DFT results

According to r2SCAN meta-GGA, an O atom (bonded to 2 In and 1 Ga; 3.97 Å from the defect) at an O vacancy (charge +2; the missing O was bonded to 1 In and 2 Ga; nearest metals Ga at 2.1 Å, In at 2.1 Å, Ga at 2.2 Å, Ga at 2.6 Å and Ga at 3.4 Å) in amorphous In-Ga-O with In:Ga = 1:2 (remark: such values missed their lab check; a learned potential made the glass) has a quadrupole coupling C_Q of ¹⁷O of 5.33 MHz and a field-gradient asymmetry η of 0.28.
According to PBEsol ΔSCF on r²SCAN geometries, Si on Hf's site next to Si on Hf's site in HfSiO4 [I41/amd] (charge 0, atom: O with 1 Si at 1.60 Å and 1 Hf at 2.10 Å, 2.7 Å from the defect) (remark: such values missed their lab check) has a core-level O 1s binding-energy shift (relative to the perfect crystal) of -1.25 eV.
According to rev-vdW-DF2, the reaction HCl* → Cl* + H* on Al-terminated Ni2Al3(10-11) (remark: not checked against measurements) has a reaction energy (each species adsorbed separately) of -2.22 eV.
According to HSE06 hybrid DFT, a pair made of a Ga vacancy defect and Fe on the Ga site in hexagonal GaN (most stable configuration of each charge state) (remark: the spin is unsure; not checked against measurements) has a lowest principal value of the elastic dipole (positive if it expands the crystal) (charge 0) of 3.5 eV, a middle principal value of the elastic dipole (positive if it expands the crystal) (charge 0) of 4.6 eV and a highest principal value of the elastic dipole (positive if it expands the crystal) (charge 0) of 5.4 eV.